DFT results

- InGaF6 (P-31c), neutral H interstitial, 48-atom cell: HSE06 computed largest spacing between adjacent energy levels near the Fermi level 6.513 eV, computed gap between the highest occupied and lowest unoccupied levels 0.000 eV
- Bi1 O6 V1 Zn2 (P$\bar{1}$), Ge$_\text{Bi}$ defect, 1 of 4 replaced: r2SCAN substitutional energy 0.86 eV
- ordered Mg$_{0.4}$Cd$_{0.6}$S (R$\bar{3}$m), (11$\bar{2}$0) surface, 5.6 Å thick film: HSE06 electron affinity 4.74 eV
- CdHg3Se4 (Pmn21), Te substituting for Se (site 1 of 3), 1 in 16: LDA (remark: doubtful: it includes the strain energy of another functional's geometry) substitutional energy 0.23 eV